compound; space group; case; functional; remark; E_surf [J/m^2]
GeSi3C4; P63mc; (11-20) surface; r2SCAN+rVV10; -; 2.9
Ba2 O5 Si1 Sr1 (211); I4/mcm, No. 140; -; r2SCAN meta-GGA; may be polar; 0.8
Al2 Ba1 N4 Sr2 (001); Pnna, No. 52; -; r2SCAN meta-GGA; -; 0.9
Al1 Hf1 Ni1 (211); Imma, No. 74; no spin; r2SCAN meta-GGA; -; 2.0
RuRhGe3; P-4c2; (102) surface; r2SCAN meta-GGA; -; 0.8
Cu4 Pb1 Pt8 (101); I4/mmm, No. 139; -; r2SCAN meta-GGA; -; 1.2
Te20 Zr19 (001); Pm, No. 6; -; r2SCAN meta-GGA; -; 0.9
Ag1 I1 (100); C2/c, No. 15; -; r2SCAN+rVV10; -; 0.1
Ni2 Sc1 Zr2 (12-32); R-3, No. 148; no spin; r2SCAN meta-GGA; perhaps lowered by a distortion; 1.8
As5 Ni2 Rh2 (10-10); P-6m2, No. 187; no spin; r2SCAN meta-GGA; -; 0.9
As8 Rh9 (331); Fm-3m, No. 225; -; r2SCAN+rVV10; perhaps lowered by a distortion; 1.1
Ca2 Cl2 F1 I2 Li1 (001); P-1, No. 2; -; r2SCAN+rVV10; -; 0.1
Ge3 Ta5 (001); I4/mcm, No. 140; -; r2SCAN meta-GGA; -; 2.0
O11 Zr6 (102); Pmm2, No. 25; -; r2SCAN meta-GGA; may be polar; 1.3
defect chalcopyrite HgGa2S4; I-4; (100) surface; r2SCAN meta-GGA; -; 0.5
Cd1 N6 Sn3 Zn2 (105); I-4, No. 82; -; r2SCAN+rVV10; may be polar; 1.9
Pt8 Zn1 (100); I4/mmm, No. 139; -; r2SCAN meta-GGA; -; 1.9
In1 Zr3 (211); Pm-3m, No. 221; -; r2SCAN meta-GGA; -; 1.8
C1 F5 N1 S2 (03-1); P-1, No. 2; -; r2SCAN+rVV10; -; 0.1
MgBeSe2; I-42d; (110) surface; r2SCAN meta-GGA; -; 0.5
Bi4 Pb3 Pt3 (112); P4/m, No. 83; -; r2SCAN meta-GGA; -; 0.5
Ag3 Pd1 (100); I4/mmm, No. 139; -; r2SCAN meta-GGA; -; 1.2
Al1 As2 Li1 Zn1 (112); P-4m2, No. 115; -; r2SCAN meta-GGA; -; 0.6
NaTi5O3; P-3m1; (0001) surface; r2SCAN meta-GGA; -; 0.6